DFT results

Calculations on Ba on Hf's site next to Nb on Hf's site in monoclinic HfO2 (space group P21/c) with hybrid DFT (HSE06) yield a metastable transition level ε(0/-) measured from the VBM of 1.34 eV and a metastable transition level ε(0/-) measured down from the CBM of 4.35 eV.